First-principles data

* (11-20) Sr2RhGa surface (space group R3m), 4.3 Å film: PBEsol WF 2.6 eV
* CsRbMgFeH6 (space group P3m1): SG4 G_VRH 13.23 GPa, Young's modulus (Voigt–Reuss–Hill average) 32.89 GPa, maximum phonon frequency at Γ (simulation cell) 1622 cm⁻¹, excess enthalpy over a mechanical mixture of P-3m1 Rb2MgFeH6 and P-3m1 Cs2MgFeH6 1.758 meV per atom, Poisson's ratio ν_H in the Hill approximation 0.243, v_L (polycrystal) 3.446 km/s
* Zr3AlC2 MAX phase, Ti_Zr center (3-fold site), 1 in 24: r²SCAN density of states within about 0.4 eV of the Fermi energy 0.270 states/eV per atom
* (010) Ga2AlAsSe3 surface (space group Cm), 9.7 Å film: r²SCAN (remark: doubtful: the cell's symmetry or starting geometry may have kept it from a lower structure) electron affinity (EA) 4.0 eV
* La2Pd6In (space group P-3m1): r²SCAN lattice constant a 5.791 Å, unit cell dimension c 6.224 Å, density 9.474 g cm⁻³, average nearest-neighbour interatomic distance 2.728 Å, closest atom–atom distance 2.656 Å
* HfTa4Sb4 (space group I4/m): PET-MAD-S 1.6 (machine-learned potential) bulk modulus B_0 118 GPa
* BaIr2Sn2 (space group Cmme), Ni_Ir center (4-fold site), 1 in 12: PBEsol density of states within about 0.4 eV of the Fermi energy 0.639 states/eV per atom
* (100) TaRh2Zn surface (space group I4/mmm), 6.1 Å film: HISS+SOC density of states within about 0.2 eV of the Fermi energy 0.758 states/eV per atom
* (001) SC16 gallium(III) arsenide surface, 10.4 Å film: PBEsol computed E_g^dir 0.554 eV [experiment: bulk GaAs (ZnS type, F-43m): band gap = 1.35 eV (298 K)]
* MgZr3Pt2PdAl2 (space group Amm2): PBEsol frequency of the lowest Γ-point optical mode (negative values denote imaginary frequencies) 98.63 cm⁻¹
* VCr4Ir5 (space group P4/mmm): PBEsol bulk modulus B_0 330 GPa
* CaSc2Zn9 (space group C2/m), (100) surface, 4.3 Å film: r²SCAN+D3(BJ) γ_surf 1.5 J/m²
* ilmenite nickel(II) titanate (space group R-3): GAM (remark: not the ground state) highest spin magnetic moment among all atomic sites 1.505 μB [experiment: ordered moment = 2.3 μB (for Ni, neutron diffraction)]
* Cd4MgHgZn2Te8 (space group Imm2): PET-OMAD-S+D3(BJ) (machine-learned potential) atomic volume 31 Å³ per atom
* (11-20) Mg2Au4AgAl surface (space group R-3m), 9.1 Å film: r²SCAN γ_surf 0.9 J/m²
* LaRu2Sb2 (space group P4/nmm), neutral V_Ru center (5-fold site), 30-atom cell, from the pure elements: r²SCAN defect formation energy 0.1 eV
* (100) Ni2SnSb surface (space group Pmmn), 11.9 Å film: r²SCAN γ_surf 1.3 J/m²
* In3PAsSb (space group Pm), neutral V_As center (site 2 of 2), 24-atom cell, from the pure elements: SevenNet-0 (machine-learned potential) defect formation energy 1.6 eV
* Sc8AlInSe2S4 (space group C2/m): r²SCAN+SOC (remark: doubtful: it includes the strain energy of another functional's geometry) excess enthalpy over a mechanical mixture of P2/m Sc4InSeS2 and P2/m Sc4AlSeS2 2.012 meV per atom
* VW2Si6 (space group I4/mmm): r²SCAN-L density of states within about 0.2 eV of the Fermi energy 0.271 states/eV per atom
* ScTiSnN (space group P6_3mc), neutral V_N center, 32-atom cell: r²SCAN density of states within about 0.4 eV of the Fermi energy 0.525 states/eV per atom
* Sc4SiGe3O14 (space group P1): r²SCAN density 4.038 g cm⁻³, average nearest-neighbour interatomic distance 1.778 Å, lattice constant a 4.867 Å, b lattice parameter 5.343 Å, unit cell dimension c 10.33 Å, average distance from Si to its 4 nearest neighbors 1.635 Å
* Cu2HfP2 (space group P-3m1), Ta_Hf center, 1 in 6: LDA density of states within about 0.4 eV of the Fermi energy 0.231 states/eV per atom
* (11-20) HgSnBi2 surface (space group R-3m), 8.8 Å film: optB86b-vdW density of states within about 0.2 eV of the Fermi energy 0.635 states/eV per atom
* Mg5Pt2 (space group C2/c): PBEsol atomic volume 19 Å³ per atom
* Ir4Ni (space group C2/m), Mn substituting for Ir, 1 in 24: HSE06 density of states within about 0.4 eV of the Fermi energy 0.582 states/eV per atom, spin polarization ratio near the Fermi energy -7.13 %, total magnetic moment per cell 12.59 μB, highest spin magnetic moment among all atomic sites 3.907 μB
* (11-20) SrMgZn2 surface (space group R-3m), 6.9 Å film: HSE06 WF 3.5 eV
* CsRbAgSb (space group P2_1/m), neutral V_Rb center, 32-atom cell: r²SCAN total magnetic moment per cell 1 μB, highest spin magnetic moment among all atomic sites 0.083 μB
* NbSe2Cl2 (space group P-1), two-dimensional crystal, 2 layers: rVV10 ionization potential 5.3 eV
* Ga8PAs5Sb2 (space group Pmm2), Ge_As center (site 2 of 3), 1 in 10: MS1 (remark: doubtful: it includes the strain energy of another functional's geometry) substitutional energy 1.1 eV
* (100) ordered PbSe0.4Te0.6 surface (space group Immm), 4.4 Å film: HSE06 (remark: doubtful: the cells may differ in a second way, such as a distortion that only some of them made, so their differences needn't come from the stated change) ionization potential 4.8 eV
* HfZrPd4In2 (space group P-6m2): rMS-RPBEl density of states within about 0.4 eV of the Fermi energy 0.562 states/eV per atom